Formula  System  Theory  Remark  Calculated mean energy of the lowest Bi p level in the gap (above the valence band edge) [eV]  Calculated bottom of the lowest Bi p level in the gap (above the valence band edge) [eV]  Calculated top of the lowest Bi p level in the gap (above the valence band edge) [eV]  Filling of the lowest Bi p level in the gap [%]  Share on Bi of the lowest Bi p level in the gap [%]
GaN (hexagonal, P63mc) with 6.25% Bi occupancy on the N site (2.7×10²¹ cm⁻³)  periodically repeated neutral dopants, lattice constants fixed at the undoped r2SCAN values, no SOC  r2SCAN  not checked against measurements; the doped cell is a semimetal  0.80  -0.11  1.37  100  34